Simulation summary

B2 CoSi, zinc substitutional on cobalt, 12.5% Zn-doped
functional: HSE06
density of states within about 0.4 eV of the Fermi level: 0.222 states/eV per atom
spin polarisation near the Fermi level: 53.52 %
net spin moment of the cell: 6.262 μB
largest spin moment on one atom: 1.234 μB

Sc2InS (R-3m), bromine substitutional on sulfur, 1 out of 7
functional: HSE06
density of states within about 0.4 eV of the Fermi level: 0.374 states/eV per atom

SrCuAs (P-6m2), (11-20) surface, 10.4 Å film
functional: HSE06
calculated smallest direct gap: 0.751 eV

Ga2Al2NP3(010) surface (Cm), 9.1 Å thick
functional: HISS
calculated band gap: 2.07 eV

Mg4Rh3Ni (R-3m), neutral vacancy on the rhodium sublattice (8-fold site), 32-atom cell, chemical potentials of the pure elements
functional: r2SCAN
defect formation energy: 1.19 eV

Sr3LaIn4 (P4/mmm)
functional: r2SCAN
calculated band gap: 0.00 eV

Pb3SeTe2 (P-1), neutral vacancy on the lead sublattice (next to 3 Se and 3 Te), 24-atom host supercell
functional: PBEsol
mean outward shift of the defect site's first shell of neighbours: 0.001 Å
largest shift of a host atom: 0.205 Å

Fe4Co6AlGa (C2/m)
functional: r2SCAN
energy of formation: -0.29 eV/atom